Calculated properties

Crystal & Method & Remark & Result \\
\hline
crystalline Au$_3$W gate on a-Al$_2$O$_3$, with 2 O/nm² at the interface & r²SCAN & a learned potential made the glass & work function of the parted electrode 5.422 eV; unrelaxed work of separation 1.677 J/m² \\
CuNi gate on a-ZrO$_2$ & r²SCAN & a learned potential made the glass & work function of the parted electrode 4.465 eV; unrelaxed work of separation 1.570 J/m² \\
crystalline Nb3YN4 on amorphous Al2O3 with 7 O/nm² between them & r²SCAN & a learned potential made the glass & work function of the parted electrode 3.998 eV \\
SnW gate on a-Al$_2$O$_3$ & r²SCAN & a learned potential made the glass & work function of the parted electrode 4.394 eV; unrelaxed work of separation 0.320 J/m² \\
Mo$_3$Zr gate on a-ZrO$_2$ & r²SCAN & a learned potential made the glass & work function of the parted electrode 3.729 eV; unrelaxed work of separation 3.336 J/m² \\
crystalline Ti$_3$NbN$_4$ gate on a-Al$_2$O$_3$, with 4.5 O/nm² at the interface & r²SCAN & a learned potential made the glass & work function of the parted electrode 6.010 eV \\
W3Nb on amorphous Al2O3 & r²SCAN & a learned potential made the glass & work function of the parted electrode 3.901 eV; unrelaxed work of separation 2.869 J/m² \\
crystalline NbZrN$_2$ gate on a-HfO$_2$ & r²SCAN & a learned potential made the glass & work function of the parted electrode 2.524 eV; unrelaxed work of separation 2.189 J/m² \\
crystalline NbPd gate on a-HfO$_2$ & r²SCAN & a learned potential made the glass & work function of the parted electrode 4.131 eV; unrelaxed work of separation 2.809 J/m² \\
NiTa gate on a-Al$_2$O$_3$ & r²SCAN & a learned potential made the glass & work function of the parted electrode 4.131 eV; unrelaxed work of separation 2.330 J/m² \\
Lu$_3$W gate on a-HfO$_2$ & r²SCAN & a learned potential made the glass & work function of the parted electrode 3.121 eV; unrelaxed work of separation 3.753 J/m² \\
BaCr gate on a-ZrO$_2$ & r²SCAN & a learned potential made the glass & work function of the parted electrode 2.469 eV; unrelaxed work of separation 2.930 J/m² \\